First-principles data

According to PBE, LuSbPNF2 (Pmm2) ((1,1) superlattice) has a mean distance from P to its 2 nearest neighbours of 2.509 Å. At the PBEsol level, In3AlPNSb2 (Pmm2) ((2,2) superlattice) shows a mean distance from P to its 2 nearest neighbours of 2.454 Å.